Relaxed structures from a DFT study of Al on Si's site near the interface of SiO2 on the polar faces of Al0.25Ga0.75N

They can include metastable forms and reference structures, such as a clean host or a free molecule. Learned potentials proposed many of the starting structures, and made any amorphous part.

A periodic cell (Al21Ga59H6N75O73Si32, net moment 1 μB), relaxed in r2SCAN:
266
Lattice="11.4786 0 0 -0.4415 11.4701 0 0.8757 -0.6175 24.9292" pbc="T T T"
N 8.514 7.159 0.461
N 9.433 4.115 0.677
N 0.187 6.389 0.738
N 5.437 7.898 0.726
N 4.645 11.034 0.658
N 1.076 3.333 0.833
N 6.267 4.872 0.76
N 3.32 5.67 0.78
N 10.819 9.526 0.829
N 1.927 0.328 0.851
N 10.43 1.085 0.896
N 7.264 1.876 0.866
N 7.797 10.289 0.858
N 4.18 2.641 0.994
N 2.38 8.737 1.054
Ga 8.068 5.378 1.242
Ga 10.332 7.675 1.23
Ga 11.183 4.64 1.339
Ga 7.257 8.475 1.322
Ga 6.823 0.066 1.376
Ga 3.765 0.8 1.376
Al 0.65 1.588 1.432
Ga 9.065 2.345 1.384
Al 5.05 6.136 1.421
Ga 1.915 6.907 1.408
Ga 4.192 9.287 1.371
Al 1.08 10.03 1.379
Al 9.523 10.809 1.403
Ga 5.955 3.142 1.51
Ga 2.824 3.907 1.454
N 8.069 5.421 3.24
N 10.303 7.693 3.219
N 6.807 0.066 3.325
N 3.752 0.822 3.335
N 0.665 1.61 3.306
N 9.013 2.369 3.335
N 11.2 4.649 3.289
N 5.036 6.19 3.315
N 7.191 8.452 3.272
N 4.167 9.205 3.341
N 1.112 9.969 3.288
N 9.475 10.762 3.291
N 5.947 3.179 3.425
N 2.84 3.96 3.384
N 1.99 6.952 3.368
Ga 1.972 0.311 3.926
Ga 10.361 1.089 3.922
Ga 9.421 4.173 3.923
Al 6.358 4.947 3.937
Ga 0.169 6.438 3.914
Ga 8.548 7.191 3.904
Al 5.471 7.951 3.924
Al 2.408 8.73 3.928
Ga 10.793 9.472 3.894
Ga 7.697 10.248 3.923
Ga 7.252 1.85 3.978
Ga 4.16 2.626 3.97
Ga 1.057 3.397 3.957
Al 3.298 5.702 3.962
Ga 4.616 11.009 3.976
N 6.357 4.951 5.83
N 5.449 7.997 5.822
N 2.429 8.717 5.85
N 10.794 9.489 5.836
N 1.961 0.325 5.86
N 10.348 1.089 5.861
N 7.223 1.818 5.913
N 4.144 2.629 5.907
N 1.017 3.42 5.888
N 9.468 4.189 5.873
N 3.266 5.727 5.852
N 0.202 6.425 5.879
N 8.552 7.221 5.858
N 7.652 10.287 5.883
N 4.629 10.992 5.927
Al 1.95 6.957 6.442
Al 6.798 0.069 6.502
Ga 3.724 0.823 6.506
Ga 0.636 1.604 6.496
Ga 9.013 2.375 6.463
Ga 5.93 3.167 6.502
Ga 2.802 3.932 6.477
Al 11.205 4.67 6.471
Ga 8.11 5.439 6.529
Ga 5.044 6.219 6.534
Ga 10.326 7.721 6.483
Ga 7.21 8.485 6.517
Al 4.17 9.232 6.477
Ga 1.077 10.01 6.479
Ga 9.457 10.763 6.465
N 1.949 6.943 8.34
N 6.787 0.093 8.394
N 0.669 1.565 8.435
N 9.004 2.37 8.382
N 2.825 3.904 8.407
N 11.203 4.651 8.353
N 10.301 7.758 8.425
N 4.202 9.216 8.386
N 1.088 10.081 8.44
N 9.465 10.755 8.398
N 3.691 0.872 8.454
N 5.888 3.215 8.454
N 8.058 5.427 8.481
N 5.083 6.23 8.52
N 7.16 8.465 8.478
Al 4.135 2.664 8.946
Ga 2.401 8.743 8.929
Ga 10.331 1.089 8.993
Ga 7.233 1.897 9.027
Ga 9.438 4.15 9.035
Ga 3.293 5.67 9.047
Ga 0.139 6.447 8.958
Ga 7.687 10.267 9.011
Ga 4.582 11.029 9.035
Al 1.975 0.355 9.068
Ga 1.049 3.378 9.059
Al 6.342 4.94 9.149
Ga 8.541 7.224 9.116
Ga 10.802 9.525 9.096
Al 5.445 7.994 9.166
N 4.095 2.727 10.775
N 10.317 1.111 10.896
N 9.448 4.096 10.945
N 0.17 6.48 10.88
N 2.38 8.674 10.858
N 7.716 10.281 10.923
N 2.003 0.383 11.014
N 7.272 1.91 10.973
N 1.004 3.305 11.003
N 3.219 5.714 11.029
N 4.544 11.018 11.022
N 6.326 4.933 11.11
N 8.559 7.232 11.051
N 10.848 9.571 11.092
Al 1.891 6.945 11.196
N 5.361 8.073 11.154
Ga 6.81 0.105 11.503
Ga 3.816 1.001 11.505
Ga 11.21 4.669 11.544
Al 0.566 1.534 11.581
Al 9.033 2.361 11.567
Ga 5.835 3.082 11.565
Ga 1.199 10.041 11.604
Ga 9.453 10.822 11.554
Ga 2.765 3.886 11.662
Ga 8.173 5.401 11.669
Ga 7.239 8.527 11.68
Al 3.957 9.33 11.655
Ga 4.981 6.215 11.82
Ga 10.349 7.732 11.757
O 5.087 1.997 13.004
O 2.621 9.755 13.088
O 11.724 0.969 13.204
H 2.813 3.789 13.179
O 6.952 -0.097 13.268
O 9.304 2.127 13.26
O 11.38 5.168 13.277
H 10.554 7.857 13.27
O 8.682 5.266 13.388
O 7.575 8.889 13.442
O 4.938 6.096 13.651
O 9.104 11.033 13.727
Si 10.3 1.086 13.971
Si 7.526 10.387 14.011
Si 10.07 5.263 14.201
Si 5.206 2.333 14.601
O 6.353 3.499 14.73
O 3.218 7.742 14.674
Si 2.945 9.326 14.673
O 4.34 10.114 14.835
Si 4.083 6.393 14.988
O 3.719 2.728 15.102
O 10.139 4.018 15.22
O 2.955 5.242 15.249
O 10.061 6.578 15.183
O 5.687 1.082 15.472
O 10.603 1.469 15.51
O 6.91 10.452 15.511
O 1.134 3.237 15.665
Si 5.38 10.974 15.735
Si 2.67 3.743 15.801
O 1.788 9.629 15.763
O 7.696 5.641 15.877
Si 11.048 2.97 16.01
Si 7.081 4.125 16.05
Si 8.892 6.712 16.276
O 4.965 6.604 16.37
O 8.559 8.304 16.494
O 10.768 9.8 16.537
O 8.103 3.059 16.718
O 5.874 4.286 17.126
Si 0.794 9.421 17.054
O 4.88 10.709 17.222
Si 9.362 9.471 17.301
O 2.977 3.724 17.367
O 10.598 3.106 17.572
O 0.729 7.878 17.622
O 8.467 10.792 17.602
Si 5.494 5.757 17.688
O 9.384 6.223 17.74
Si 9.036 3.009 18.058
O 1.276 10.461 18.224
O 6.822 6.281 18.512
Si 5.296 -0.251 18.741
Si 2.991 4.598 18.706
O 4.284 5.585 18.741
O 1.661 5.529 18.759
O 9.818 8.998 18.79
Si 8.381 0.106 18.94
O 4.418 1.107 18.921
O 8.877 1.631 18.861
Si 8.347 5.804 18.914
Si 1.196 7.071 18.98
O 6.802 0.11 19.14
O 8.527 4.195 19.054
O 2.512 7.905 19.368
O 4.301 9.934 19.525
Si 1.601 -0.464 19.772
O 3.127 3.453 19.834
O 2.104 1.055 20.001
Si 3.504 1.888 20.026
O 11.515 6.963 20.148
Si 9.858 9.885 20.158
O 8.544 10.807 20.237
O 11.094 10.914 20.213
O 8.838 6.522 20.269
Si 3.218 9.026 20.292
O 2.022 10.045 20.745
Si 10.141 7.158 20.997
O 9.949 8.741 21.278
O 4.364 1.914 21.398
O 3.845 8.253 21.512
O 5.737 -0.235 22.136
O 10.059 6.491 22.515
Si 5.215 1.215 22.565
Al 3.131 8.057 23.032
O 5.422 4.435 23.244
O 1.631 7.259 23.24
O 5.98 8.638 23.215
O 1.623 0.294 23.337
O 6.401 2.041 23.313
O 11.482 4.308 23.278
O 10.371 1.882 23.366
O 8.81 4.046 23.383
O 2.762 4.611 23.417
O 7.347 6.254 23.411
O 8.136 -0.583 23.613
O 8.612 8.321 23.561
O 10.284 10.286 23.619
Ga 5.932 10.387 23.58
O 4.104 0.826 23.744
Ga 7.03 3.757 23.727
Ga 1.211 5.58 23.676
O 4.482 6.747 23.683
Si 8.929 6.748 23.65
O 2.978 9.661 23.749
Ga 11.384 0.482 23.838
Si 10.258 3.426 23.785
Si 4.17 5.091 23.926
Si 6.11 7.245 23.895
Si 2.945 -0.288 24.001
Si 8.812 9.838 24.012
H 2.021 2.766 24.739
H 11.692 8.957 24.731
H 8.09 1.219 24.771
H 5.114 2.034 24.906

A periodic cell (Al21Ga59H6N75O73Si32, net moment 1 μB), relaxed in r2SCAN:
266
Lattice="11.4786 0 0 -0.4415 11.4701 0 0.8757 -0.6175 24.9292" pbc="T T T"
N 8.513 7.192 0.457
N 9.451 4.154 0.672
N 0.212 6.445 0.699
N 5.453 7.911 0.735
N 2.396 8.769 0.655
N 4.652 11.071 0.678
N 1.942 0.38 0.829
N 1.081 3.363 0.838
N 6.285 4.886 0.756
N 3.33 5.672 0.771
N 10.834 9.562 0.807
N 7.812 10.311 0.85
N 10.422 1.11 0.898
N 7.275 1.895 0.868
N 4.189 2.669 1.01
Ga 8.077 5.407 1.244
Ga 10.336 7.716 1.213
Ga 11.204 4.679 1.33
Ga 1.973 7.021 1.347
Ga 7.253 8.503 1.33
Ga 4.131 9.292 1.323
Al 1.149 10.023 1.295
Ga 6.833 0.085 1.387
Ga 3.768 0.83 1.39
Al 0.65 1.611 1.427
Ga 9.071 2.378 1.387
Al 5.058 6.146 1.416
Al 9.535 10.834 1.409
Ga 5.963 3.16 1.513
Ga 2.827 3.933 1.468
N 8.076 5.445 3.238
N 10.314 7.715 3.199
N 1.137 9.981 3.228
N 6.819 0.085 3.33
N 3.759 0.842 3.341
N 0.667 1.63 3.302
N 9.02 2.396 3.336
N 11.212 4.682 3.276
N 5.044 6.206 3.309
N 2.006 6.986 3.321
N 7.199 8.475 3.274
N 4.164 9.221 3.304
N 9.486 10.782 3.291
N 5.955 3.198 3.427
N 2.845 3.98 3.394
Ga 1.975 0.317 3.905
Ga 10.367 1.11 3.921
Ga 9.432 4.2 3.919
Al 6.364 4.967 3.936
Al 3.298 5.731 3.946
Ga 0.194 6.47 3.893
Ga 8.56 7.215 3.898
Al 5.469 7.975 3.906
Al 2.418 8.752 3.91
Ga 10.823 9.496 3.867
Ga 7.708 10.267 3.927
Ga 7.259 1.87 3.98
Ga 4.166 2.645 3.973
Ga 1.062 3.416 3.952
Ga 4.62 11.016 3.962
N 1.965 0.337 5.846
N 6.363 4.967 5.83
N 3.268 5.747 5.842
N 5.453 8.015 5.81
N 2.434 8.733 5.837
N 10.805 9.505 5.817
N 10.352 1.104 5.86
N 7.229 1.834 5.915
N 4.15 2.645 5.909
N 1.021 3.436 5.884
N 9.476 4.207 5.869
N 0.211 6.443 5.864
N 8.56 7.239 5.853
N 7.659 10.303 5.885
N 4.635 11.005 5.919
Al 1.956 6.976 6.436
Al 6.802 0.083 6.499
Ga 3.728 0.835 6.497
Ga 0.643 1.617 6.488
Ga 9.019 2.391 6.462
Ga 5.934 3.182 6.503
Ga 2.807 3.95 6.471
Al 11.212 4.69 6.464
Ga 8.117 5.456 6.525
Ga 5.047 6.237 6.524
Ga 10.336 7.739 6.472
Ga 7.214 8.499 6.511
Al 4.174 9.247 6.469
Ga 1.084 10.026 6.472
Ga 9.467 10.775 6.458
N 11.207 4.663 8.349
N 1.951 6.955 8.336
N 6.79 0.103 8.393
N 3.695 0.881 8.449
N 0.674 1.575 8.431
N 9.007 2.381 8.382
N 2.829 3.914 8.404
N 10.305 7.768 8.419
N 4.205 9.226 8.381
N 1.092 10.092 8.436
N 9.469 10.764 8.395
N 5.892 3.224 8.455
N 8.062 5.439 8.479
N 5.086 6.24 8.514
N 7.163 8.475 8.475
Al 4.139 2.672 8.946
Ga 2.405 8.755 8.926
Ga 10.335 1.098 8.988
Ga 7.235 1.906 9.029
Ga 9.442 4.161 9.031
Ga 3.297 5.68 9.041
Ga 0.142 6.458 8.957
Ga 7.689 10.277 9.009
Ga 4.584 11.038 9.034
Al 1.98 0.366 9.068
Ga 1.052 3.387 9.055
Al 6.344 4.948 9.147
Ga 8.545 7.234 9.115
Ga 10.806 9.534 9.092
Al 5.448 8.003 9.161
N 4.099 2.729 10.778
N 10.318 1.116 10.892
N 9.449 4.1 10.942
N 0.173 6.484 10.884
N 2.381 8.682 10.857
N 7.715 10.285 10.925
N 2.007 0.39 11.018
N 7.271 1.913 10.979
N 1.005 3.308 11.002
N 3.22 5.72 11.024
N 4.545 11.02 11.021
N 6.325 4.933 11.11
N 8.56 7.236 11.054
N 10.85 9.575 11.091
Al 1.895 6.952 11.192
N 5.362 8.075 11.153
Ga 6.809 0.107 11.512
Ga 3.822 1.004 11.52
Ga 11.211 4.671 11.543
Ga 9.453 10.826 11.548
Al 0.565 1.537 11.583
Al 9.034 2.366 11.565
Ga 5.833 3.079 11.573
Ga 1.201 10.047 11.603
Ga 2.766 3.891 11.657
Ga 8.172 5.403 11.667
Ga 7.238 8.531 11.683
Al 3.96 9.332 11.654
Ga 4.982 6.215 11.818
Ga 10.352 7.737 11.759
O 5.066 1.954 13.011
O 2.627 9.75 13.099
O 11.714 0.958 13.203
H 2.817 3.797 13.174
O 6.939 -0.089 13.281
O 9.303 2.125 13.259
O 11.358 5.145 13.285
H 10.552 7.855 13.274
O 8.659 5.237 13.391
O 7.548 8.893 13.451
O 4.935 6.075 13.65
O 9.087 11.027 13.738
Si 10.288 1.075 13.97
Si 7.504 10.389 14.026
Si 10.047 5.236 14.205
Si 5.171 2.266 14.619
O 3.182 7.697 14.655
Si 2.933 9.286 14.678
O 6.327 3.426 14.752
O 4.341 10.037 14.877
Si 4.067 6.362 14.979
O 3.681 2.683 15.093
O 10.115 4.004 15.242
O 2.945 5.206 15.237
O 10.033 6.556 15.184
O 5.601 1.012 15.525
O 10.586 1.45 15.512
O 6.892 10.445 15.533
O 1.106 3.22 15.682
Si 2.649 3.712 15.795
O 1.784 9.591 15.777
Si 5.35 10.908 15.798
O 7.673 5.602 15.882
Si 11.021 2.947 16.025
Si 7.056 4.085 16.056
Si 8.867 6.68 16.28
O 4.944 6.579 16.367
O 8.544 8.275 16.506
O 10.775 9.751 16.573
O 8.077 3.024 16.731
O 5.851 4.261 17.131
Si 0.809 9.399 17.083
Si 9.356 9.432 17.319
O 4.867 10.576 17.288
O 2.974 3.699 17.356
O 10.565 3.058 17.589
O 8.465 10.757 17.625
Si 5.478 5.736 17.685
O 9.365 6.192 17.744
O 0.787 7.869 17.689
Si 9.002 2.972 18.074
O 1.3 10.458 18.233
O 6.806 6.258 18.514
Si 2.99 4.561 18.702
O 4.27 5.564 18.74
Si 5.27 -0.385 18.815
O 1.653 5.484 18.775
O 9.803 8.955 18.809
O 4.389 0.977 18.94
O 8.805 1.597 18.877
Si 8.33 5.779 18.922
Si 8.355 0.059 18.963
Si 1.205 7.022 19.035
O 8.505 4.169 19.066
O 6.779 -0.004 19.185
O 2.517 7.808 19.528
O 4.286 9.822 19.677
Si 1.591 -0.472 19.78
O 3.141 3.401 19.809
Si 3.531 1.845 20.03
O 2.117 1.03 20.059
O 11.503 6.907 20.177
Si 9.856 9.868 20.16
O 11.07 10.923 20.173
O 8.823 6.504 20.278
O 8.535 10.775 20.26
Si 3.145 8.97 20.454
O 1.943 10.008 20.777
Si 10.126 7.143 21.003
O 4.467 1.941 21.344
O 9.97 8.731 21.285
O 3.653 8.18 21.754
O 5.698 -0.232 22.174
O 10.06 6.514 22.534
Si 5.264 1.261 22.561
O 5.407 4.265 23.249
O 11.496 4.318 23.245
O 6.528 1.992 23.285
O 1.741 7.279 23.264
O 5.748 8.662 23.331
O 1.598 0.552 23.388
O 10.307 1.914 23.375
O 8.827 4.124 23.388
O 2.782 4.592 23.394
O 7.335 6.274 23.384
Al 3.295 8.193 23.497
O 8.55 8.337 23.547
O 4.582 6.624 23.638
O 2.909 9.906 23.557
O 10.284 10.31 23.594
Ga 5.923 10.436 23.627
O 7.69 10.88 23.588
O 4.099 1.014 23.724
Ga 7.063 3.728 23.731
Ga 1.253 5.544 23.671
Si 8.915 6.76 23.655
Ga 11.345 0.527 23.845
Si 10.259 3.462 23.784
Si 4.207 5.025 23.917
Si 6.113 7.242 23.915
Si 2.931 -0.1 23.973
Si 8.816 9.85 24.005
H 2.032 2.768 24.744
H 11.667 9.019 24.712
H 8.094 1.241 24.772
H 5.078 2.052 24.922

A periodic cell (Al21Ga59H6N75O73Si32, charge +1, net moment 2 μB), relaxed in r2SCAN:
266
Lattice="11.4786 0 0 -0.4415 11.4701 0 0.8757 -0.6175 24.9292" pbc="T T T"
N 8.514 7.163 0.467
N 9.437 4.118 0.685
N 0.191 6.396 0.741
N 5.438 7.901 0.734
N 4.649 11.037 0.67
N 1.078 3.333 0.844
N 6.269 4.872 0.769
N 3.321 5.669 0.79
N 10.82 9.528 0.841
N 1.929 0.326 0.861
N 10.432 1.086 0.907
N 7.267 1.878 0.878
N 7.798 10.291 0.871
N 4.182 2.642 1.004
N 2.381 8.74 1.063
Ga 8.069 5.379 1.248
Ga 10.33 7.678 1.237
Ga 11.186 4.641 1.345
Ga 7.257 8.478 1.331
Ga 6.825 0.068 1.389
Ga 3.766 0.801 1.386
Al 0.652 1.587 1.442
Ga 9.068 2.346 1.393
Al 5.052 6.137 1.43
Ga 1.921 6.908 1.418
Ga 4.195 9.291 1.382
Al 1.08 10.031 1.395
Al 9.523 10.811 1.415
Ga 5.957 3.142 1.519
Ga 2.827 3.906 1.464
N 8.071 5.422 3.249
N 10.306 7.694 3.23
N 6.81 0.067 3.339
N 3.753 0.822 3.347
N 0.667 1.61 3.318
N 9.016 2.369 3.346
N 11.204 4.653 3.297
N 5.038 6.191 3.325
N 7.193 8.453 3.284
N 1.113 9.97 3.303
N 9.477 10.763 3.304
N 5.949 3.179 3.436
N 2.842 3.96 3.395
N 1.992 6.954 3.379
N 4.168 9.206 3.352
Ga 1.974 0.312 3.938
Ga 10.363 1.09 3.932
Ga 9.423 4.174 3.928
Al 6.359 4.947 3.943
Ga 0.171 6.44 3.923
Ga 8.549 7.191 3.91
Al 5.473 7.952 3.932
Al 2.411 8.732 3.938
Ga 10.794 9.473 3.903
Ga 7.699 10.249 3.932
Ga 7.255 1.851 3.987
Ga 4.162 2.625 3.979
Ga 1.06 3.398 3.964
Al 3.301 5.702 3.97
Ga 4.618 11.011 3.986
N 6.358 4.95 5.84
N 5.452 7.999 5.833
N 1.962 0.324 5.875
N 10.35 1.087 5.876
N 7.226 1.818 5.925
N 4.145 2.628 5.918
N 1.019 3.419 5.898
N 9.471 4.189 5.883
N 3.268 5.728 5.862
N 0.204 6.426 5.893
N 8.553 7.221 5.871
N 2.431 8.719 5.864
N 10.795 9.489 5.851
N 7.656 10.287 5.899
N 4.631 10.993 5.939
Al 1.955 6.959 6.449
Al 6.8 0.07 6.512
Ga 3.727 0.824 6.515
Ga 0.638 1.605 6.506
Ga 9.014 2.374 6.471
Ga 5.93 3.165 6.508
Ga 2.805 3.932 6.483
Al 11.207 4.669 6.475
Ga 8.111 5.436 6.53
Ga 5.046 6.22 6.539
Ga 10.327 7.721 6.486
Ga 7.211 8.485 6.523
Al 4.173 9.234 6.486
Ga 1.079 10.011 6.488
Ga 9.46 10.763 6.475
N 6.79 0.092 8.407
N 9.006 2.368 8.394
N 2.825 3.904 8.416
N 11.205 4.651 8.363
N 1.954 6.947 8.352
N 10.3 7.759 8.441
N 4.205 9.218 8.398
N 9.47 10.754 8.419
N 3.692 0.871 8.465
N 0.67 1.567 8.45
N 5.888 3.213 8.463
N 8.057 5.425 8.489
N 5.085 6.232 8.528
N 7.162 8.466 8.493
N 1.085 10.081 8.46
Ga 0.148 6.447 8.943
Ga 2.407 8.748 8.939
Ga 10.334 1.09 9.007
Ga 7.233 1.898 9.036
Al 4.135 2.663 8.955
Ga 9.439 4.148 9.036
Ga 7.687 10.269 9.025
Ga 4.583 11.031 9.046
Al 1.977 0.359 9.082
Ga 1.052 3.379 9.067
Ga 3.299 5.667 9.051
Ga 8.536 7.217 9.105
Ga 10.805 9.524 9.101
Al 6.336 4.937 9.152
Al 5.445 7.994 9.175
N 4.091 2.728 10.785
N 10.32 1.108 10.911
N 9.447 4.099 10.949
N 0.175 6.49 10.875
N 2.384 8.682 10.871
N 7.72 10.28 10.937
N 2.001 0.388 11.028
N 7.273 1.912 10.984
N 1 3.314 11.019
N 3.221 5.715 11.034
N 4.544 11.022 11.034
N 6.316 4.93 11.113
N 8.548 7.224 11.063
N 10.85 9.564 11.148
Al 1.903 6.952 11.19
N 5.365 8.076 11.167
Ga 6.808 0.109 11.513
Ga 3.818 1.004 11.523
Ga 11.206 4.673 11.539
Al 0.568 1.539 11.596
Al 9.032 2.363 11.574
Ga 5.831 3.079 11.575
Ga 1.219 10.051 11.634
Ga 9.444 10.831 11.591
Ga 2.769 3.89 11.672
Ga 8.15 5.381 11.668
Ga 10.34 7.713 11.677
Ga 7.231 8.536 11.698
Al 3.964 9.335 11.667
Ga 4.979 6.217 11.832
O 5.083 1.998 13.015
O 2.615 9.775 13.099
O 11.726 0.98 13.221
H 2.808 3.803 13.191
O 6.951 -0.105 13.275
O 9.313 2.151 13.269
O 11.327 5.27 13.255
H 10.43 7.798 13.266
O 8.633 5.238 13.394
O 7.613 8.897 13.454
O 4.944 6.11 13.66
O 9.105 11.054 13.741
Si 10.303 1.109 13.987
Si 7.53 10.395 14.031
Si 10.023 5.289 14.196
Si 5.204 2.342 14.613
O 6.346 3.514 14.734
O 3.212 7.754 14.664
Si 2.945 9.339 14.685
O 4.342 10.122 14.838
Si 4.082 6.41 14.992
O 3.719 2.739 15.116
O 10.006 6.642 15.135
O 10.161 4.07 15.227
O 2.957 5.256 15.25
O 5.693 1.091 15.479
O 10.598 1.508 15.521
O 6.906 10.458 15.525
O 1.137 3.261 15.664
Si 5.376 10.983 15.747
Si 2.676 3.76 15.812
O 1.791 9.641 15.776
O 7.679 5.674 15.865
Si 11.055 3.004 16.022
Si 7.071 4.152 16.05
Si 8.856 6.759 16.27
O 4.958 6.631 16.374
O 8.544 8.349 16.493
O 10.772 9.812 16.54
O 8.113 3.101 16.71
O 5.869 4.314 17.129
Si 0.796 9.441 17.069
O 4.864 10.72 17.23
Si 9.363 9.505 17.309
O 2.973 3.748 17.379
O 10.601 3.146 17.578
O 0.736 7.897 17.637
O 8.48 10.834 17.601
Si 5.489 5.786 17.693
O 9.377 6.257 17.718
Si 9.036 3.045 18.058
O 1.274 10.482 18.237
O 6.823 6.316 18.502
Si 5.298 -0.232 18.747
Si 2.995 4.619 18.721
O 4.284 5.611 18.749
O 1.662 5.549 18.782
O 9.814 9.026 18.795
Si 8.385 0.142 18.94
O 4.411 1.116 18.934
O 8.874 1.668 18.86
Si 8.347 5.839 18.905
O 8.526 4.232 19.048
Si 1.194 7.088 18.997
O 6.805 0.138 19.128
O 2.513 7.926 19.385
O 4.322 9.945 19.541
Si 1.599 -0.435 19.784
O 3.141 3.474 19.847
O 2.095 1.084 20.009
Si 3.503 1.906 20.039
O 11.515 6.994 20.164
Si 9.852 9.911 20.167
O 8.544 10.842 20.238
O 11.096 10.929 20.231
O 8.841 6.554 20.259
Si 3.219 9.057 20.295
O 2.035 10.08 20.753
Si 10.135 7.184 21.004
O 9.933 8.766 21.287
O 4.36 1.919 21.412
O 3.836 8.254 21.512
O 5.736 -0.235 22.143
O 10.052 6.508 22.518
Si 5.214 1.216 22.574
Al 3.16 8.055 23.058
O 1.652 7.245 23.226
O 5.941 8.64 23.223
O 1.622 0.286 23.346
O 6.401 2.037 23.325
O 11.477 4.312 23.279
O 5.424 4.432 23.253
O 10.372 1.881 23.377
O 8.81 4.05 23.392
O 2.764 4.6 23.429
O 7.342 6.257 23.415
O 8.136 -0.581 23.622
O 8.589 8.324 23.573
O 10.285 10.281 23.636
Ga 5.934 10.393 23.592
Ga 7.033 3.753 23.735
Ga 1.216 5.568 23.68
O 4.481 6.741 23.69
Si 8.924 6.753 23.656
Ga 11.384 0.48 23.847
O 4.106 0.822 23.755
Si 10.257 3.426 23.791
O 2.983 9.658 23.757
Si 4.172 5.083 23.937
Si 6.109 7.247 23.904
Si 2.946 -0.29 24.011
Si 8.81 9.84 24.024
H 11.687 8.969 24.744
H 8.092 1.22 24.783
H 2.025 2.762 24.75
H 5.117 2.033 24.916
